First-principles data

| Formula | Space group | System | Theory | Remark | Result | experimental value |
|---|---|---|---|---|---|---|
| zinc-blende MgSe | - | biaxial ε_∥ = +1.5%, (001) plane | HSE06+BSE | - | reflectance at 589 nm 17.73 %; refractive index n (λ = 589 nm) 2.454 | unstrained MgSe (phase not stated): refractive index = 2.44 (at 589 nm) |
| Pd2Cu2Sn | C2/m | +2% biaxial strain in the (001) plane | r2SCAN | - | reflectance at 589 nm 56.30 %; refractive index n (λ = 589 nm) 1.654; extinction coefficient at 589 nm 2.845; refractive index n (λ = 193 nm) 1.526; extinction coefficient at 193 nm 1.762 | - |
| Ag₄ZnCdO₈ | F-43m | keeping the Cu₄ZnCdO₈ lattice | r2SCAN | doubtful: the cells may be in different spin or electronic states, so their differences needn't come from the stated change | reflectance at 589 nm 33.14 %; refractive index n (λ = 589 nm) 2.948; extinction coefficient at 589 nm 1.432; refractive index n (λ = 193 nm) 1.084; extinction coefficient at 193 nm 0.893 | - |
| Hf2ZrN2 | R3m | - | LDA | - | reflectance at 589 nm 52.98 %; refractive index n (λ = 589 nm) 2.706; extinction coefficient at 589 nm 3.047; refractive index n (λ = 193 nm) 2.104; extinction coefficient at 193 nm 2.090 | - |
| CoNiB₂ | Amm2 | - | r2SCAN | - | reflectance at 589 nm 55.33 %; refractive index n (λ = 589 nm) 3.517; extinction coefficient at 589 nm 3.330; refractive index n (λ = 193 nm) 1.904; extinction coefficient at 193 nm 1.900 | - |
| WMn₂Ge | P4/mmm | biaxial ε_∥ = +2.25%, (001) plane | PBEsol | - | reflectance at 589 nm 61.20 %; refractive index n (λ = 193 nm) 1.511; extinction coefficient at 193 nm 2.852 | - |
| UNi2Si2 | I4/mmm | - | PBEsol | - | reflectance at 589 nm 51.13 %; refractive index n (λ = 589 nm) 2.952; extinction coefficient at 589 nm 2.923; refractive index n (λ = 193 nm) 2.351; extinction coefficient at 193 nm 2.411 | - |
| PdPt₃Ge₈ | Pm-3m | - | r2SCAN | doubtful | reflectance at 589 nm 59.37 %; refractive index n (λ = 589 nm) 3.129; extinction coefficient at 589 nm 3.709 | - |
| AgCuIn2S4 | I-42m | +1.12% shear strain between [001] and [110] | PBEsol | - | reflectance at 589 nm 25.01 %; refractive index n (λ = 589 nm) 2.755; extinction coefficient at 589 nm 0.771; refractive index n (λ = 193 nm) 2.014; extinction coefficient at 193 nm 1.890 | - |
| MnIr3O8 | R-3m | - | rev-vdW-DF2 | - | reflectance at 589 nm 17.09 %; refractive index n (λ = 589 nm) 1.938; extinction coefficient at 589 nm 0.847; refractive index n (λ = 193 nm) 2.093; extinction coefficient at 193 nm 1.652 | - |
| YPd₅Se | P4/mmm | under uniaxial strain of +3% in the [001] direction, other dimensions fixed | r2SCAN | - | reflectance at 589 nm 51.59 %; refractive index n (λ = 589 nm) 2.967; extinction coefficient at 589 nm 2.963; refractive index n (λ = 193 nm) 1.231; extinction coefficient at 193 nm 1.759 | - |
| Sn₂BiSbTe₅ | P1 | P1 ordering, 33% unlike pairs | r2SCAN | - | reflectance at 589 nm 61.43 %; refractive index n (λ = 589 nm) 3.779; extinction coefficient at 589 nm 4.043; refractive index n (λ = 193 nm) 1.400; extinction coefficient at 193 nm 1.308 | - |
| VNi₂Si | P2₁/m | at 5 GPa | PBEsol | - | reflectance at 589 nm 59.40 %; refractive index n (λ = 589 nm) 3.591; extinction coefficient at 589 nm 3.781; refractive index n (λ = 193 nm) 1.828; extinction coefficient at 193 nm 1.974 | - |
| SrCoHgGa₂ | P4/mmm | - | r2SCAN | - | reflectance at 589 nm 54.50 %; refractive index n (λ = 589 nm) 4.404; extinction coefficient at 589 nm 3.084; refractive index n (λ = 193 nm) 1.008; extinction coefficient at 193 nm 1.817 | - |
| TiCo₂CuAlGa | Pmm2 | Pmm2 ordering, 0% unlike pairs | PBEsol | - | reflectance at 589 nm 53.96 %; refractive index n (λ = 589 nm) 4.066; extinction coefficient at 589 nm 3.108; refractive index n (λ = 193 nm) 1.506; extinction coefficient at 193 nm 2.399 | - |
| B2 TiIr | - | at 4 GPa | PBEsol | - | reflectance at 589 nm 43.46 %; extinction coefficient at 589 nm 2.157; refractive index n (λ = 193 nm) 1.108 | - |
| Mn₆BSi₂ | P-62m | without spin polarization | PBEsol | doubtful: two programs disagree under PBEsol | reflectance at 589 nm 58.63 %; extinction coefficient at 589 nm 3.578 | - |
| Pb₂NbSnO₆ | P4/mmm | - | r2SCAN | - | reflectance at 589 nm 9.836 %; refractive index n (λ = 589 nm) 1.876; extinction coefficient at 589 nm 0.226; refractive index n (λ = 193 nm) 2.430; extinction coefficient at 193 nm 1.595 | - |
| Cr₂GaC MAX phase | P6₃/mmc | biaxial ε_∥ = -2%, (0001) plane | r2SCAN | - | reflectance at 589 nm 45.76 %; refractive index n (λ = 589 nm) 4.201; extinction coefficient at 589 nm 1.983; refractive index n (λ = 193 nm) 2.089; extinction coefficient at 193 nm 3.425 | - |
| Ni₅CdAs | P4/mmm | - | r2SCAN | - | reflectance at 589 nm 60.88 %; refractive index n (λ = 589 nm) 2.390; extinction coefficient at 589 nm 3.599; refractive index n (λ = 193 nm) 1.472; extinction coefficient at 193 nm 1.840 | - |
| Ga₃Al₃N₄P₂ | P3m1 | - | r2SCAN-L | - | reflectance at 589 nm 21.45 %; refractive index n (λ = 589 nm) 2.725; extinction coefficient at 589 nm 0.034; refractive index n (λ = 193 nm) 2.292; extinction coefficient at 193 nm 2.098 | - |
| Nb₂RuCo₃ | R-3m | - | r2SCAN | - | reflectance at 589 nm 65.75 %; refractive index n (λ = 589 nm) 2.882; refractive index n (λ = 193 nm) 1.077; extinction coefficient at 193 nm 2.635 | - |
| SnC₆Si | Amm2 | -2% [010] uniaxial strain | mBEEF | doubtful: the k-mesh, or the interpolation on it, may be too coarse | reflectance at 589 nm 14.62 %; refractive index n (λ = 589 nm) 1.696; extinction coefficient at 589 nm 0.823 | - |
| Ti₃Nb₃Ge₂Si | P-62m | - | rSCAN | - | reflectance at 589 nm 62.74 %; refractive index n (λ = 589 nm) 3.076; extinction coefficient at 589 nm 4.051; refractive index n (λ = 193 nm) 1.822; extinction coefficient at 193 nm 2.396 | - |